Calculated properties

HSE06 predicts that the (010) surface plane of V3WRu2 (No. 65) (12.7 Å thick film) has a work function Φ of 4.9 eV.
r2SCAN predicts that the (11-20) surface plane of SrGe2 (No. 166) (4.1 Å thick film) has a work function Φ of 3.2 eV.